We ran HSE06 on r2SCAN geometries on an In atom (bonded to 6 O; 2.54 Å from the defect) at interstitial H (charge -1; as a hydroxyl; nearest metals Ga at 2.5 Å, In at 2.5 Å, Ga at 2.6 Å, Ga at 3.0 Å and Ga at 3.0 Å) in amorphous In-Ga-Zn oxide (In:Ga:Zn = 2:3:1) (remark: such values missed their lab check, which had only other elements; a learned potential made the glass; it may ionize in a larger cell; metals trap two of the electrons, and in HSE06 such forms are almost never as stable as charge +1) and found that its quadrupole coupling C_Q of ¹¹⁵In is 239 MHz.
When an In atom (with a share of the trapped electrons; neighbours O at 2.05, 2.13 and 2.18 Å; nearest metal In at 2.80 Å; 4.16 Å from the defect) at an O vacancy holding one H (charge -1; as H on metal; the missing O was bonded to 2 In and 2 Ga; nearest metals Ga at 1.8 Å, Ga at 2.3 Å, In at 2.5 Å, Zn at 3.4 Å and In at 3.5 Å) in amorphous InGaZnO4 cooled from the melt at 270 K/ps is calculated with r²SCAN (remark: such values missed their lab check, which had only other elements; a learned potential made the glass; the structure isn't a minimum in HSE06; it may ionize in a larger cell; metals trap two of the electrons, and in HSE06 such forms are almost never as stable as charge +1; includes a lasting rearrangement of the glass), the quadrupole coupling C_Q of ¹¹⁵In is 297 MHz and the field-gradient asymmetry η is 0.68.
We ran r²SCAN on an In atom (with a share of the trapped electrons; neighbours O at 2.13, 2.17 and 2.30 Å; nearest metal Ga at 2.59 Å; 5.25 Å from the defect) at an O vacancy holding one H (charge -1; as H on metal; the missing O was bonded to 2 In and 1 Ga; nearest metals In at 2.0 Å, In at 2.3 Å, Ga at 2.4 Å, Ga at 3.0 Å and Zn at 3.5 Å) in amorphous In-Ga-Zn oxide (In:Ga:Zn = 3:1:2) (remark: such values missed their lab check, which had only other elements; a learned potential made the glass; metals trap two of the electrons, and in HSE06 such forms are almost never as stable as charge +1) and found that its quadrupole coupling C_Q of ¹¹⁵In is -406 MHz and its field-gradient asymmetry η is 0.61.
When an In atom (bonded to 5 O at 2.05 to 2.25 Å) in In-Ga-Zn oxide (amorphous, 1:3:6 metal atomic ratio) (quenched structure 2, no defects) is calculated with HSE06 on r2SCAN geometries (remark: such values missed their lab check, which had only other elements; a learned potential made the glass; the sign means little, as η is near 1), the quadrupole coupling C_Q of ¹¹⁵In is -188 MHz.
We ran LAK on r2SCAN geometries on an In atom (with a share of the trapped electrons; neighbours O at 2.18, 2.19 and 2.21 Å; nearest metal Zn at 2.62 Å; 5.62 Å from the defect) at interstitial H (charge -1; as a hydroxyl; nearest metals Zn at 2.3 Å, Zn at 2.3 Å, Zn at 2.5 Å, In at 2.6 Å and Ga at 2.7 Å) in In-Ga-Zn oxide (amorphous, 5:1:6 metal atomic ratio) (remark: such values missed their lab check, which had only other elements; a learned potential made the glass; it may ionize in a larger cell; metals trap two of the electrons, and in HSE06 such forms are almost never as stable as charge +1; includes a lasting rearrangement of the glass) and found that its quadrupole coupling C_Q of ¹¹⁵In is 317 MHz and its field-gradient asymmetry η is 0.64.
When an In atom (bonded to 6 O at 2.14 to 2.34 Å) in In-Ga-Zn oxide (amorphous, 2:1:1 metal atomic ratio) (quenched structure 6, no defects) is calculated with r2SCAN with semicore states (remark: such values missed their lab check, which had only other elements; a learned potential made the glass), the quadrupole coupling C_Q of ¹¹⁵In is 183 MHz.
We ran LAK on r2SCAN geometries on an In atom (bonded to 6 O; 3.51 Å from the defect) at an O vacancy (charge 0; the missing O was bonded to 1 In and 2 Ga; nearest metals Ga at 1.5 Å, Ga at 1.6 Å, In at 2.7 Å, Zn at 3.3 Å and In at 3.5 Å) in In-Ga-Zn oxide (amorphous, 1:3:2 metal atomic ratio) (remark: such values missed their lab check, which had only other elements; a learned potential made the glass) and found that its quadrupole coupling C_Q of ¹¹⁵In is 92 MHz.
We ran HSE06 on r2SCAN geometries on an In atom (neighbours O at 2.05, 2.13, 2.16, 2.17 and 2.37 Å; H at 1.93 Å; nearest metal In at 3.03 Å; 1.93 Å from the defect) at interstitial H (charge -1; as H on metal; nearest metals In at 1.9 Å, In at 2.0 Å, In at 2.9 Å, In at 3.0 Å and In at 3.2 Å) in amorphous In2O3 (remark: such values missed their lab check, which had only other elements; a learned potential made the glass; usually not the lowest form at this charge) and found that its quadrupole coupling C_Q of ¹¹⁵In is 262 MHz and its field-gradient asymmetry η is 0.73.
We ran HSE06 on r2SCAN geometries on an In atom (bonded to 5 O at 2.07 to 2.20 Å) in amorphous InGaO_x (In/Ga = 1/1) (quenched structure 2, no defects) (remark: such values missed their lab check, which had only other elements; a learned potential made the glass) and found that its quadrupole coupling C_Q of ¹¹⁵In is 170 MHz.
We ran LAK on r2SCAN geometries on an In atom (bonded to 5 O; 2.97 Å from the defect) at an O vacancy holding one H (charge +1; as H on metal; the missing O was bonded to 1 In and 3 Zn; nearest metals Zn at 2.0 Å, Zn at 2.1 Å, Zn at 2.4 Å, In at 2.5 Å and In at 3.0 Å) in amorphous In-Ga-Zn oxide (In:Ga:Zn = 3:1:1) (remark: such values missed their lab check, which had only other elements; a learned potential made the glass) and found that its quadrupole coupling C_Q of ¹¹⁵In is -169 MHz.
When an In atom (bonded to 6 O; 3.64 Å from the defect) at interstitial H (charge -1; as a hydroxyl; nearest metals Zn at 2.3 Å, Ga at 2.4 Å, In at 2.6 Å, In at 2.6 Å and In at 2.9 Å) in In-Ga-Zn oxide (amorphous, 10:1:1 metal atomic ratio) is calculated with LAK on r2SCAN geometries (remark: such values missed their lab check, which had only other elements; a learned potential made the glass; it may ionize in a larger cell; metals trap two of the electrons, and in HSE06 such forms are almost never as stable as charge +1; includes a lasting rearrangement of the glass; the sign means little, as η is near 1), the quadrupole coupling C_Q of ¹¹⁵In is -121 MHz.
When an In atom (bonded to 6 O at 2.05 to 2.38 Å) in amorphous InZnO_x (In/Zn = 5/1) (quenched structure 1, no defects) is calculated with r²SCAN (remark: such values missed their lab check, which had only other elements; a learned potential made the glass), the quadrupole coupling C_Q of ¹¹⁵In is -278 MHz and the field-gradient asymmetry η is 0.85.